Simulation summary

DFT-r2SCAN gives Hg2Sb2O7 pyrochlore a stiffness matrix element C11 of 277 GPa, a stiffness matrix element C12 of 128 GPa and a stiffness matrix element C44 of 85.9 GPa.

DFT-r2SCAN gives Rh2InP (Pmmn, orthorhombic) a stiffness matrix element C44 of 60.1 GPa, a stiffness matrix element C55 of 65.8 GPa and a stiffness matrix element C66 of 82.5 GPa.